Relaxed structures from a DFT study of N on As's site at the As core of the 90° Shockley partial in BAs (F-43m)

They can include metastable forms and reference structures, such as a clean host or a free molecule. Learned potentials proposed many of the starting structures, and made any amorphous part.

The host after the guest has left (288 As and 288 B atoms), relaxed in r2SCAN:
576
Lattice="16.5858 -16.6472 0.0114 18.557 16.6472 -0.0169 0 0 13.5337" pbc="T T T"
As 17.326 -14.204 0.031
B 19.24 -13.497 0.03
As 13.275 -11.45 0.021
As 19.148 -11.423 0.021
B 15.23 -10.743 0.023
B 21.065 -10.706 0.014
As 9.279 -8.688 0.015
As 15.197 -8.658 0.017
As 21.033 -8.652 0.011
B 17.156 -7.967 0.017
As 17.177 -5.888 0.017
As 22.972 -5.929 0.003
B 24.912 -5.298 0.014
B 7.26 -5.174 0.011
B 13.26 -5.178 0.012
B 19.138 -5.201 0.014
As 24.938 -3.271 0.015
As 30.628 -3.199 0.005
As 7.192 -3.08 0.006
As 13.341 -3.089 0.014
As 19.224 -3.125 0.018
B 26.852 -2.602 0.002
B 3.219 -2.431 0.029
B 15.354 -2.417 0.016
B 21.189 -2.442 0.012
As 21.376 -0.365 0.006
As 32.276 -0.379 0.05
As 15.573 -0.34 0.031
B 17.557 0.347 0.019
B 0.995 0.354 0.045
As 17.793 2.423 0.015
As 29.964 2.371 0.024
As 6.49 2.489 0.011
As 12.064 2.552 0.025
B 19.781 3.113 0.014
B 31.919 3.115 0.018
B 13.999 3.175 0.011
As 14.077 5.228 0.005
As 19.891 5.191 0.009
B 27.835 5.833 0
B 16.021 5.903 0.005
B 21.874 5.87 0.009
As 16.053 7.966 0.003
As 21.907 7.959 0.006
B 12.194 8.631 -0.006
B 23.877 8.649 0.005
B 17.996 8.66 0.003
As 12.183 10.667 -0.009
As 17.977 10.734 0.003
As 23.861 10.748 0.003
B 14.098 11.388 -0.005
B 19.917 11.431 0.004
As 19.838 13.509 0.008
B 15.932 14.183 0.008
As 2.992 -0.337 0.072
B 30.262 0.296 0.055
B 6.744 0.393 0.083
B 11.603 0.568 0.3
B 9.949 0.563 0.997
As 9.324 2.541 1.53
As 10.304 -3.009 1.594
B 7.363 5.969 1.646
As 14.407 -14.216 1.718
B 16.334 -13.501 1.72
As 16.233 -11.427 1.713
As 22.038 -11.393 1.696
B 12.251 -10.787 1.711
B 18.17 -10.73 1.711
As 12.233 -8.675 1.702
As 18.135 -8.655 1.707
As 23.93 -8.644 1.679
B 8.29 -7.97 1.707
B 14.207 -7.971 1.71
B 20.076 -7.959 1.704
B 25.874 -8 1.695
As 25.872 -5.97 1.699
As 14.227 -5.875 1.71
As 20.095 -5.891 1.705
As 8.291 -5.843 1.698
B 27.808 -5.326 1.693
B 16.209 -5.195 1.71
B 22.043 -5.212 1.698
B 10.279 -5.129 1.653
As 27.807 -3.305 1.682
As 4.246 -3.104 1.722
As 16.294 -3.112 1.716
As 22.115 -3.142 1.704
B 29.7 -2.566 1.722
B 24.067 -2.484 1.699
B 6.204 -2.367 1.732
B 12.384 -2.356 1.688
B 18.282 -2.426 1.713
As 24.21 -0.397 1.719
As 18.472 -0.349 1.72
B 20.463 0.336 1.713
B 26.195 0.276 1.664
B 33.245 0.346 1.707
B 14.69 0.362 1.733
As 26.735 2.302 1.689
As 14.899 2.44 1.705
As 20.738 2.408 1.705
As 3.639 2.457 1.714
B 28.867 2.971 1.704
B 16.86 3.123 1.706
B 22.775 3.072 1.704
B 5.519 3.195 1.693
B 11.178 3.303 1.686
As 28.825 5.11 1.698
As 16.966 5.198 1.698
As 22.856 5.162 1.699
As 11.203 5.309 1.69
B 24.858 5.823 1.699
B 13.143 5.934 1.693
B 18.928 5.889 1.699
As 24.878 7.946 1.695
As 13.159 7.973 1.691
As 18.967 7.967 1.696
B 15.092 8.657 1.692
B 20.926 8.66 1.696
As 15.072 10.715 1.691
As 20.912 10.746 1.697
B 16.997 11.419 1.694
B 22.867 11.453 1.697
As 16.921 13.489 1.694
B 18.835 14.2 1.696
As 18.625 16.293 1.702
As 29.437 -0.542 1.828
As 12.727 -0.283 1.772
B 3.968 0.376 1.776
As 6.033 -0.267 1.872
As 9.846 -0.237 3.031
As 27.14 -0.592 3.237
B 9.403 -2.301 3.295
B 8.351 3.277 3.253
As 8.329 5.302 3.316
As 17.331 -14.201 3.413
B 19.244 -13.489 3.413
As 13.285 -11.447 3.401
As 19.151 -11.418 3.403
B 15.236 -10.74 3.403
B 21.073 -10.713 3.395
As 9.278 -8.689 3.397
As 15.202 -8.658 3.399
As 21.042 -8.65 3.393
B 11.246 -7.958 3.388
B 17.159 -7.966 3.399
B 22.976 -7.961 3.377
As 17.181 -5.888 3.399
As 22.987 -5.911 3.387
As 11.255 -5.838 3.372
B 24.932 -5.26 3.384
B 13.249 -5.163 3.402
B 19.141 -5.198 3.397
B 7.31 -5.115 3.399
As 24.962 -3.213 3.389
As 30.652 -3.216 3.41
As 13.308 -3.065 3.412
As 19.231 -3.123 3.4
As 7.299 -2.976 3.396
B 26.904 -2.595 3.376
B 3.204 -2.433 3.406
B 15.335 -2.409 3.411
B 21.195 -2.438 3.399
As 21.388 -0.364 3.407
As 32.373 -0.372 3.405
As 2.975 -0.338 3.423
As 15.545 -0.333 3.45
B 17.545 0.35 3.425
B 23.369 0.285 3.442
B 30.427 0.299 3.398
B 1 0.357 3.405
B 11.787 0.394 3.448
As 17.793 2.425 3.399
As 23.724 2.351 3.416
As 29.996 2.367 3.383
As 12.026 2.482 3.374
As 6.467 2.558 3.399
B 25.816 2.983 3.419
B 13.975 3.14 3.393
B 19.784 3.114 3.394
B 31.937 3.122 3.386
As 25.845 5.11 3.407
As 14.065 5.208 3.385
As 19.893 5.195 3.39
B 27.836 5.831 3.391
B 16.014 5.889 3.388
B 21.879 5.876 3.388
B 10.252 5.969 3.375
As 10.252 7.995 3.381
As 16.049 7.956 3.385
As 21.915 7.969 3.386
B 12.196 8.643 3.383
B 17.992 8.653 3.388
B 23.891 8.667 3.384
As 12.189 10.68 3.383
As 17.974 10.728 3.386
As 23.888 10.781 3.384
B 14.112 11.379 3.393
B 19.913 11.427 3.387
As 19.832 13.505 3.388
B 15.956 14.182 3.389
B 6.923 0.562 3.697
B 8.568 0.554 4.405
As 9.19 2.523 4.931
As 10.291 -3.008 5.044
B 7.372 5.962 5.031
As 14.404 -14.218 5.104
B 16.333 -13.504 5.106
As 16.233 -11.428 5.097
As 22.037 -11.382 5.094
B 12.277 -10.756 5.09
B 18.169 -10.731 5.095
As 12.248 -8.659 5.081
As 18.133 -8.657 5.091
As 23.937 -8.641 5.064
B 8.287 -7.974 5.088
B 14.216 -7.962 5.089
B 20.074 -7.963 5.085
B 25.876 -7.974 5.078
As 14.235 -5.873 5.087
As 20.093 -5.898 5.086
As 25.877 -5.937 5.082
As 8.29 -5.849 5.087
B 27.817 -5.293 5.084
B 16.214 -5.194 5.09
B 22.036 -5.218 5.08
B 10.273 -5.13 5.069
As 27.815 -3.258 5.086
As 22.114 -3.162 5.085
As 4.226 -3.121 5.09
As 16.304 -3.115 5.092
B 24.05 -2.498 5.085
B 29.691 -2.504 5.087
B 6.164 -2.37 5.087
B 12.336 -2.351 5.125
B 18.289 -2.425 5.09
As 24.359 -0.479 5.084
As 29.581 -0.4 5.088
As 18.489 -0.349 5.099
B 20.464 0.342 5.091
B 27.58 0.269 5.087
B 33.281 0.346 5.097
B 3.848 0.373 5.131
As 26.985 2.306 5.084
As 14.883 2.439 5.094
As 20.73 2.415 5.087
As 3.636 2.465 5.096
B 16.855 3.119 5.089
B 22.75 3.091 5.085
B 28.953 3.065 5.083
B 5.524 3.217 5.095
B 11.128 3.177 5.061
As 11.176 5.237 5.061
As 16.964 5.197 5.083
As 22.847 5.174 5.082
As 28.877 5.158 5.078
B 24.846 5.845 5.079
B 13.122 5.9 5.074
B 18.928 5.885 5.082
As 13.149 7.951 5.073
As 18.966 7.964 5.08
As 24.873 7.956 5.077
B 15.089 8.637 5.077
B 20.925 8.654 5.079
As 15.078 10.692 5.077
As 20.908 10.739 5.078
B 17 11.415 5.079
B 22.861 11.441 5.076
As 16.932 13.489 5.081
B 18.849 14.2 5.085
As 18.663 16.297 5.095
As 5.799 -0.285 5.178
As 12.495 -0.26 5.246
B 14.572 0.369 5.154
As 8.673 -0.267 6.41
B 9.139 -2.331 6.67
B 23.371 0.285 6.734
B 25.816 2.984 6.747
B 8.347 3.257 6.663
As 8.32 5.288 6.718
B 10.249 5.951 6.749
As 17.333 -14.202 6.802
B 19.245 -13.493 6.799
As 13.284 -11.445 6.786
As 19.152 -11.418 6.788
B 15.235 -10.739 6.789
B 21.07 -10.699 6.781
As 9.279 -8.689 6.78
As 15.201 -8.655 6.784
As 21.04 -8.643 6.777
B 11.251 -7.969 6.769
B 17.158 -7.965 6.783
B 22.976 -7.958 6.759
As 11.269 -5.859 6.753
As 17.179 -5.886 6.783
As 22.987 -5.908 6.768
B 24.932 -5.257 6.778
B 7.259 -5.174 6.778
B 13.26 -5.178 6.779
B 19.14 -5.198 6.779
As 24.963 -3.21 6.779
As 30.65 -3.218 6.766
As 7.191 -3.079 6.774
As 13.341 -3.089 6.78
As 19.228 -3.123 6.782
B 26.905 -2.595 6.795
B 3.222 -2.43 6.799
B 15.354 -2.417 6.783
B 21.194 -2.438 6.774
As 21.388 -0.364 6.772
As 32.37 -0.372 6.782
As 3.001 -0.336 6.848
As 15.574 -0.34 6.797
B 17.559 0.348 6.785
B 30.426 0.298 6.782
B 1.012 0.356 6.826
As 17.794 2.423 6.781
As 23.724 2.351 6.753
As 29.995 2.367 6.786
As 6.489 2.49 6.778
As 12.064 2.552 6.791
B 19.782 3.113 6.78
B 31.937 3.123 6.783
B 13.999 3.176 6.777
As 25.845 5.111 6.753
As 14.077 5.228 6.772
As 19.891 5.191 6.776
B 27.836 5.831 6.763
B 16.021 5.902 6.773
B 21.874 5.87 6.776
As 10.25 7.985 6.752
As 16.055 7.964 6.772
As 21.907 7.959 6.773
B 12.195 8.638 6.762
B 23.877 8.649 6.771
B 17.997 8.659 6.772
As 12.187 10.676 6.764
As 17.979 10.732 6.772
As 23.861 10.749 6.77
B 14.11 11.377 6.759
B 19.919 11.43 6.773
As 19.842 13.509 6.778
B 15.953 14.181 6.77
As 27.144 -0.592 6.937
B 6.742 0.393 6.852
B 11.602 0.568 7.067
B 9.949 0.563 7.764
As 9.324 2.541 8.297
As 23.93 -8.644 8.444
B 10.279 -5.128 8.419
As 10.304 -3.009 8.361
As 29.436 -0.543 8.35
B 7.363 5.97 8.412
As 14.407 -14.216 8.488
B 16.334 -13.501 8.49
As 16.233 -11.427 8.48
As 22.038 -11.393 8.463
B 12.251 -10.787 8.475
B 18.17 -10.73 8.478
As 12.233 -8.675 8.467
As 18.135 -8.655 8.473
B 8.29 -7.97 8.472
B 14.207 -7.971 8.476
B 20.076 -7.959 8.47
B 25.874 -7.999 8.457
As 25.871 -5.97 8.461
As 14.227 -5.875 8.477
As 20.095 -5.891 8.47
As 8.291 -5.843 8.464
B 27.808 -5.328 8.475
B 16.209 -5.195 8.476
B 22.043 -5.212 8.463
As 27.806 -3.306 8.489
As 4.245 -3.104 8.492
As 16.295 -3.112 8.482
As 22.116 -3.142 8.466
B 29.699 -2.567 8.454
B 24.068 -2.484 8.471
B 6.203 -2.367 8.502
B 12.385 -2.356 8.454
B 18.282 -2.426 8.477
As 24.213 -0.397 8.455
As 12.727 -0.283 8.538
As 18.473 -0.35 8.485
B 20.464 0.336 8.474
B 26.197 0.277 8.508
B 33.244 0.346 8.482
B 14.69 0.362 8.499
As 26.734 2.302 8.477
As 14.899 2.44 8.471
As 20.738 2.408 8.47
As 3.639 2.457 8.484
B 28.867 2.971 8.463
B 16.86 3.123 8.473
B 22.775 3.072 8.466
B 5.519 3.196 8.461
B 11.178 3.304 8.452
As 28.825 5.11 8.458
As 16.966 5.198 8.466
As 22.856 5.162 8.465
As 11.203 5.309 8.456
B 24.859 5.823 8.462
B 13.143 5.934 8.459
B 18.928 5.889 8.466
As 24.878 7.946 8.459
As 13.159 7.973 8.458
As 18.967 7.967 8.465
B 15.092 8.657 8.462
B 20.926 8.66 8.464
As 15.072 10.715 8.462
As 20.912 10.746 8.466
B 16.997 11.419 8.463
B 22.867 11.453 8.465
As 16.921 13.489 8.464
B 18.835 14.2 8.468
As 18.624 16.293 8.483
As 6.033 -0.267 8.643
B 3.967 0.376 8.551
As 9.846 -0.237 9.797
B 8.351 3.276 10.019
B 22.967 -7.975 10.143
As 11.256 -5.838 10.138
B 24.912 -5.3 10.148
B 9.404 -2.301 10.062
As 32.278 -0.379 10.139
B 30.262 0.295 10.125
As 29.964 2.371 10.145
As 12.026 2.482 10.14
As 8.328 5.3 10.082
B 10.251 5.967 10.14
As 10.25 7.993 10.146
As 17.325 -14.203 10.184
B 19.24 -13.492 10.182
As 13.276 -11.452 10.167
As 19.147 -11.423 10.17
B 15.23 -10.745 10.169
B 21.069 -10.719 10.162
As 9.278 -8.688 10.162
As 15.199 -8.661 10.166
As 21.035 -8.659 10.159
B 11.246 -7.958 10.154
B 17.156 -7.969 10.165
As 17.179 -5.889 10.165
As 22.972 -5.931 10.152
B 13.249 -5.163 10.168
B 19.139 -5.2 10.162
B 7.31 -5.115 10.166
As 24.938 -3.272 10.154
As 30.629 -3.198 10.171
As 13.308 -3.066 10.178
As 19.227 -3.124 10.164
As 7.3 -2.976 10.163
B 26.852 -2.604 10.169
B 3.2 -2.434 10.177
B 15.336 -2.41 10.178
B 21.192 -2.441 10.162
As 21.381 -0.365 10.174
As 2.965 -0.34 10.199
As 15.545 -0.333 10.216
B 17.545 0.349 10.191
B 23.363 0.29 10.182
B 0.982 0.355 10.186
B 11.787 0.394 10.214
As 17.793 2.424 10.165
As 23.719 2.355 10.183
As 6.468 2.557 10.166
B 25.809 3.002 10.19
B 13.975 3.139 10.159
B 19.783 3.114 10.16
B 31.92 3.113 10.151
As 25.84 5.12 10.172
As 14.065 5.207 10.151
As 19.893 5.194 10.156
B 27.835 5.833 10.154
B 16.013 5.89 10.156
B 21.879 5.876 10.154
As 16.047 7.958 10.154
As 21.915 7.969 10.153
B 12.195 8.637 10.151
B 17.991 8.655 10.156
B 23.892 8.667 10.15
As 12.185 10.67 10.155
As 17.972 10.73 10.156
As 23.889 10.781 10.15
B 14.099 11.39 10.157
B 19.911 11.427 10.156
As 19.827 13.505 10.158
B 15.934 14.184 10.152
As 26.618 -0.59 10.282
B 6.924 0.561 10.465
B 8.569 0.554 11.172
As 9.191 2.523 11.698
As 12.247 -8.659 11.848
As 23.931 -8.65 11.83
B 25.871 -7.989 11.845
As 25.866 -5.958 11.849
B 22.028 -5.234 11.847
B 10.273 -5.13 11.836
As 10.292 -3.008 11.811
B 28.941 3.079 11.849
B 11.129 3.177 11.828
As 11.176 5.237 11.828
As 16.964 5.196 11.849
As 22.846 5.175 11.849
As 28.871 5.166 11.844
B 13.123 5.897 11.841
B 18.928 5.885 11.849
B 24.844 5.851 11.846
B 7.369 5.955 11.798
As 13.148 7.947 11.84
As 18.966 7.964 11.846
As 24.872 7.959 11.844
B 15.084 8.643 11.844
B 20.925 8.654 11.846
As 15.068 10.704 11.844
As 20.907 10.738 11.845
B 16.991 11.421 11.846
B 22.861 11.44 11.843
As 16.914 13.497 11.848
As 14.378 -14.221 11.871
B 16.318 -13.512 11.872
As 16.224 -11.434 11.864
As 22.034 -11.387 11.861
B 12.273 -10.756 11.857
B 18.163 -10.737 11.862
As 18.128 -8.662 11.858
B 8.288 -7.974 11.855
B 14.215 -7.963 11.856
B 20.069 -7.97 11.852
As 14.235 -5.874 11.854
As 20.085 -5.905 11.853
As 8.29 -5.85 11.853
B 27.804 -5.308 11.851
B 16.214 -5.195 11.857
As 27.783 -3.276 11.852
As 22.091 -3.176 11.852
As 4.226 -3.122 11.857
As 16.304 -3.116 11.859
B 24.035 -2.567 11.852
B 29.645 -2.501 11.855
B 6.164 -2.37 11.853
B 12.336 -2.351 11.891
B 18.289 -2.426 11.857
As 24.283 -0.545 11.854
As 29.438 -0.414 11.857
As 5.799 -0.286 11.944
As 18.486 -0.349 11.865
B 20.459 0.342 11.858
B 27.508 0.299 11.853
B 33.177 0.34 11.864
B 3.849 0.371 11.898
B 14.572 0.368 11.92
As 26.972 2.339 11.85
As 14.883 2.439 11.861
As 20.726 2.415 11.854
As 3.635 2.462 11.863
B 16.855 3.118 11.855
B 22.744 3.091 11.852
B 5.522 3.214 11.862
B 18.833 14.2 11.852
As 18.607 16.292 11.862
As 12.495 -0.26 12.013
As 8.674 -0.267 13.176
B 9.14 -2.332 13.436
As 26.61 -0.589 13.42
B 8.347 3.256 13.431
B 11.251 -7.969 13.537
B 22.967 -7.972 13.527
As 11.269 -5.859 13.52
B 23.359 0.289 13.527
As 23.719 2.355 13.52
B 25.81 3.002 13.51
As 25.84 5.121 13.522
As 8.319 5.286 13.485
B 10.249 5.948 13.517
As 10.249 7.982 13.521
